Calculated properties

Q: What does r2SCAN+rVV10 give for the band of the Si-H stretch of SiH3 bonded to C (2 modes per cell) at the reacting site after the step Si2H6(g) → SiH3* + SiH3* (at the two atoms of one dimer (bare Si and bare C)) on otherwise H-covered Si(001)-2×1 (2.4 nm² cell) (remark: the product may have lower forms)?
A: The average interatomic distance in the bonds that stretch is 1.487 Å and the Cartesian interatomic force constant along the bond is 16.1 eV/Å².

Task: estimate the r2SCAN+rVV10//rev-vdW-DF2 result for the surface reaction CH$_3$CH$_2$I(ads) → CH$_2$CH$_2$I(ads) + H(ads) on Cp-covered Rh(111) (1.9 Cp nm⁻²) (surface cell area 1.57 nm²) (remark: the same calculation in rev-vdW-DF2 missed its lab check on clean surfaces' barriers; only an estimate, as no saddle converged; the slab's lower magnetic state isn't used; further bonds break past the saddle).
Answer: reaction barrier measured from the adsorbed reactant 0.72 eV

Q: What does HSE give for the Na$_{i}$–Al$_{Si}$ pair in α-quartz SiO$_2$ (space group P3$_2$21) (most stable geometry for each charge state) (remark: the supercell may bias an open shell's anisotropy; not checked against measurements)?
A: The strain derivative of the defect formation energy, dE_f/dε, for biaxial tension in the (001) plane, q = +1, E$_F$ at the VBM is -122 meV/%, the rate of change of the formation energy with uniaxial-stress tensile strain along [100], q = +1, Fermi energy at the valence band edge, lowest value over orientations is -87 meV/% and the upper limit over orientations of the formation energy vs. tensile strain slope, uniaxial stress along [100], charge +1, Fermi energy at the valence band edge is -4 meV/%.

Task: estimate the HSE06 + one-dimensional multiphonon theory result for a Cd$_{Ga}$ center in monoclinic Ga$_2$O$_3$ (6-coordinate Ga site, mean Ga–O bond length 2.00 Å, spin-only moments 2 μB (charge +1) and 1 μB (charge 0)) (remark: the host also self-traps holes; such values missed their lab check badly, and real capture can be far faster).
Answer: direct MPE hole capture cross section at room temperature (initial charge 0) 8.9e-16 cm², direct MPE hole capture cross section at 150 K (initial charge 0) 1.4e-15 cm², direct MPE hole capture cross section at 450 K (initial charge 0) 6.4e-16 cm², C$_p$ (300 K, direct multiphonon capture, defect charge q = 0 before capture) 5.3e-09 cm³/s and thermal activation energy of σ$_p$ near 300 K, hole capture by the defect in charge state 0 -0.02 eV

Task: estimate the rev-vdW-DF2 result for an ordered monolayer of the thiol C2H6S (R-SH → RS* + H*, R = ethyl, H* on a surface anion) on bare rutile TiO$_2$(110) (areal density 3.49 nm⁻², 2-molecule supercell) (remark: this kind of calculation missed its lab check; sensitive to the slab's thickness; such changes were mostly too negative; protons moved, so the layer isn't quite the equation's product).
Answer: vacuum level shift ΔE$_{vac}$ on coating, excluding band bending -1.29 eV

Q: What does r2SCAN+rVV10 give for one Ne atom in Al$_2$SiO$_5$ glass (remark: not checked against measurements; a learned potential made the glass; in some cells counted from a lower form of the glass)?
A: The energy of solution at the energetically preferred site (w.r.t. the free gas, negative means bound, median of 5 model cells) is -0.06 eV and the incorporation energy with zero-point correction at the most stable site (from the free gas, negative if exothermic, median over 5 cells) is -0.04 eV.

Task: estimate the rev-vdW-DF2 result for a parallel bilayer of MgCl2 on PtSe2 in AbC BcA stacking (sites lettered from the bottom, anions in capitals, strained to a common lattice) (remark: not checked against measurements; sensitive to the choice of valence shells).
Answer: stacking energy relative to AbC AbC -1.09 meV per unit cell and interlayer separation measured between the facing planes of atoms 3.175 Å

Task: estimate the harmonic transition-state theory on rev-vdW-DF2 result for the reaction Ni(tmeda)Cl2* → NiCl2* + tmeda* on Ni/Si-terminated NiSi(111) precovered with 5.2 CH3 per nm² (1.54 nm² cell, tmeda: tetramethylethylenediamine) (remark: this method missed its lab check on clean surfaces' barriers; DFT didn't follow the whole path; may be too fast, as any rise to the separated fragments isn't counted).
Answer: log10 of the rate constant of the forward reaction in s⁻¹ at 200 °C 3.4, log10 of the rate constant of the forward reaction in s⁻¹ at 300 °C 5.0, log10 of the rate constant of the forward reaction in s⁻¹ at 400 °C 6.2 and log10 of the reactive sticking coefficient at 300 °C, neglecting site blocking by the layer -7.4

Q: What does r2SCAN+rVV10 with PBEsol's Born charges and ε∞ give for perovskite BaTiO$_3$ with 1 Bi_Ba and 1 Na_Ba substitutions in 8 formula units (lowest-energy config. found, zero-stress cell, s.g. Cm, pc axes a ≤ b ≤ c, monodomain, const. strain, 0 K) (remark: this method missed its lab check; functionals give different space groups; seems to include a switch that may be irreversible; the cell is polar, so this may be a frozen ferroelectric's response; its force constants are noisier than usual)?
A: The ΔP$_b$ from 0 to 1 MV/cm (E ∥ b, softer sense) is 13.59 μC/cm² and the stored energy density U under an electric field of 1 MV/cm in the more polarizable sense along b is 3.83 J/cm³.

Task: estimate the PBE0-D3(BJ)/SMD//B3LYP-D4 result for the aqueous cleavage of the Hf-O bond of Hf(OH)3-OY(OH)2(H2O) (a cluster model of doped or mixed HfO2) by acid hydrolysis with H3O⁺ (3 more waters included explicitly, 1 mol dm⁻³ etchant, proceeds by hydrolysis) (remark: this method missed its lab check; the change with temperature is unreliable; the metal has fewer neighbors than in many solids, so may react far more easily than its film; the metal may hold too few waters; ωB97M-V's barriers on metals are below measured ones; forms with a further bridge, which can be much lower, were left out).
Answer: base-10 logarithm of the per-bond Eyring rate in s⁻¹ at 80 °C and an etchant concentration of 1 mol L⁻¹ 6.9 and base-10 logarithm of the per-bond Eyring rate in s⁻¹ at 160 °C and an etchant concentration of 1 mol L⁻¹ 8.0

Q: What does optB88-vdW//rev-vdW-DF2 give for the reaction Zr(C2H4)Cp2Cl* → ZrCp2Cl* + C2H4* on Al-terminated D023-ZrAl3(110) (remark: the same calculation in rev-vdW-DF2 missed its lab check; a lower path, on which other bonds change too, may exist; the barrier may be far too high, as the path may not begin at the reactant's lowest pose)?
A: The reaction barrier measured from the adsorbed reactant is 0.62 eV.

Q: What does PBE0-D3(BJ) on r2SCAN+rVV10 geometries give for the reaction B-N + CH3OH → B-OCH3 + H-N of one molecule with one B-N bond in a-SiBCN containing 8 at.% H (Si$_{28}$B$_{24}$N$_{54}$C$_8$H$_{10}$ cell) (selected typical bond: 1.43 Å, target B coordination: 2 N and 1 C, leaving N coordination: 2 B and 1 Si, angles to the bond at that N: 107°, 120°) (remark: the glass is a bond-switching model; this glass's gap and easiest reactions may be those of defects; the attacked bond doesn't fully break)?
A: The computed supercell band gap at Γ in the product state is 3.83 eV.

Q: What does RPBE on r2SCAN geometries give for vacancy-mediated migration of rhodium in MoN (space group Pnma) (Mo-site substitution plus Mo vacancy, b < c < a cell convention, element-rich limits at the elemental phases or spontaneous vacancy onset, ignoring other compounds) (remark: the same calculation in r2SCAN missed its lab check; the perfect host can distort, which makes this less sure; diffusion in real samples may be far faster)?
A: The E$_a$ for diffusion, equilibrium c$_v$, Mo-rich is 2.80 eV and the E$_a$ for diffusion, equilibrium c$_v$, N-rich is 2.36 eV.

Task: estimate the rev-vdW-DF2 result for CH3 adsorbed on Al-terminated RuAl(100) precovered with 2.5 Me-amd per nm² (1.61 nm² cell, Me-amd: N,N'-dimethylacetamidinate).
Answer: net QTAIM charge on the adsorbate -0.79 e, work function change upon adsorption, ΔΦ 0.18 eV and wavenumber of the stiffest harmonic adsorbate mode 3008 cm^-1

Q: What does PBEsol ΔSCF on HSE06 geometries give for an O atom (bonded to 1 H at 0.97 Å and 2 Hf at 2.18 to 2.25 Å; bonded to the added H; 1.1 Å into the amorphous HfO2 from the interface) at an O vacancy with added 2 H (charge +4; 0.3 Å into the amorphous In3GaZn2O8 from the interface) in a stack of non-crystalline HfO$_2$ layer over a non-crystalline In$_3$GaZn$_2$O$_8$ underlayer (remark: atoms' shifts narrowly missed their lab check; one small model of the interface; includes a wider rearrangement of the stack; the passivant doesn't stay bonded at the defect)?
A: The O 1s binding energy shift relative to the average inside the defect-free amorphous HfO$_2$ is 1.70 eV, the O 1s ΔBE (initial-state part, ref. mean BE inside a-HfO$_2$ without the defect) is 1.16 eV and the O 1s CLS, screening part (ref. mean line inside defect-free a-HfO$_2$) is 0.54 eV.

Q: What does GGA-PBEsol give for MoP (space group P-6m2) (WC structure, under uniaxial tensile stress along [0001])?
A: The tensile stress (true) at 1% extension is 4.00 GPa, the tensile stress (true) at 2.5% extension is 9.74 GPa, the tensile stress (true) at 5% extension is 18.3 GPa, the tensile stress (true) at 7.5% extension is 24.3 GPa, the tensile stress (true) at 10% extension is 27.0 GPa and the tensile stress (true) at 12.5% extension is 29.2 GPa.